DFT results

[r²SCAN+rVV10] WV₄C₄O (R3̄m, rhombohedral): electronic DOS in a window of about ±0.2 eV centered on the Fermi energy = 0.635 states/eV per atom
[DFT (LDA)] HfNi₂Si₂ (hafnium nickel silicide) (I4/mmm, tetragonal), uniaxially strained by +0.75% along [100]: electronic DOS in a window of about ±0.2 eV centered on the Fermi energy = 0.512 states/eV per atom
[DFT-PBEsol] Y₂FeC₂ (yttrium iron carbide) (C2/m, monoclinic), ferromagnetic: electronic DOS in a window of about ±0.2 eV centered on the Fermi energy = 0.606 states/eV per atom, spin polarization around the Fermi energy = 10.16 %, maximum local spin moment = 0.635 μB
[DFT-PBEsol] Ti₃Mo₅ intermetallic (P4/mmm, tetragonal), +2.4% equibiaxial strain in (110), other strain components zero: electronic DOS in a window of about ±0.2 eV centered on the Fermi energy = 1.112 states/eV per atom, strain energy Es = 23.09 meV atom⁻¹, average in-plane stress (tensile positive) = 9.339 GPa
[DFT (LDA)] Nb₃MoN₄ (niobium molybdenum nitride) (P6̄m2, hexagonal), +1% biaxial strain parallel to (0001): electronic DOS in a window of about ±0.2 eV centered on the Fermi energy = 0.288 states/eV per atom
[DFT (r2SCAN)] YSi₂ (yttrium silicide) (P6/mmm, hexagonal): electronic DOS in a window of about ±0.2 eV centered on the Fermi energy = 0.552 states/eV per atom, ⟨vF⟩ = 7.400 10⁵ m/s
[rev-vdW-DF2] ZrNbSe2Te2 (P-3m1): electronic DOS in a window of about ±0.2 eV centered on the Fermi energy = 0.678 states/eV per atom
[DFT (LDA)] SrTaNiAs2 (I-4m2): electronic DOS in a window of about ±0.2 eV centered on the Fermi energy = 0.856 states/eV per atom
[PBEsol+D3(BJ)] Bi₂AgPSe₂ (I4̄m2, tetragonal): electronic DOS in a window of about ±0.2 eV centered on the Fermi energy = 0.301 states/eV per atom
[DFT (r2SCAN)] L1₁-ordered CuPt: electronic DOS in a window of about ±0.2 eV centered on the Fermi energy = 0.390 states/eV per atom, ⟨vF⟩ = 7.998 10⁵ m/s
[r²SCAN-L] Gd₂B₃C₂ (Cmmm, orthorhombic): electronic DOS in a window of about ±0.2 eV centered on the Fermi energy = 0.302 states/eV per atom, spin polarization around the Fermi energy = 0.89 %, maximum local spin moment = 6.773 μB
[rev-vdW-DF2] V₃Te₂Se₄ (Cm, monoclinic), uniaxially strained by +1% along [010]: electronic DOS in a window of about ±0.2 eV centered on the Fermi energy = 0.544 states/eV per atom, strain energy Es = 0.540 meV atom⁻¹, σ_uniaxial (tensile > 0) = 0.910 GPa
[DFT (r2SCAN)] TiWRu₂Si₄ (titanium tungsten ruthenium silicide) (P2/m, monoclinic), at the lattice parameters of TiWNi₂Si₄: electronic DOS in a window of about ±0.2 eV centered on the Fermi energy = 0.591 states/eV per atom
[MS-PBEl] W2N3 (P63/mmc), +1.2% uniaxial strain along [0001]: electronic DOS in a window of about ±0.2 eV centered on the Fermi energy = 0.371 states/eV per atom
[r²SCAN+rVV10] CoPtAgCu intermetallic (Pmm2, orthorhombic): electronic DOS in a window of about ±0.2 eV centered on the Fermi energy = 0.537 states/eV per atom, ⟨vF⟩ = 4.861 10⁵ m/s, spin polarization around the Fermi energy = -43.13 %, maximum local spin moment = 2.177 μB
[DFT-PBEsol] In₂LaPt intermetallic (Cmcm, orthorhombic): electronic DOS in a window of about ±0.2 eV centered on the Fermi energy = 0.658 states/eV per atom, Hill shear modulus = 32.56 GPa, Young's modulus (Voigt–Reuss–Hill average) = 87.21 GPa, isotropic Poisson ratio (VRH) = 0.339, longitudinal wave velocity of the polycrystalline aggregate = 3.626 km/s, speed of sound (shear waves, polycrystal) = 1.789 km/s